Simulation summary

1. YScAl4N6 (Pm): PBEsol average bond length from Sc to its 6 closest atoms 2.157 angstrom, average bond length from Al to its 6 closest atoms 2.126 angstrom
2. Y3ScAl2N6 (C2/m): HSE06 average bond length from Sc to its 6 closest atoms 2.302 angstrom, average bond length from Y to its 6 closest atoms 2.361 angstrom
3. Sc3SbTe2 (C2/c): r2SCAN average bond length from Sc to its 6 closest atoms 2.950 angstrom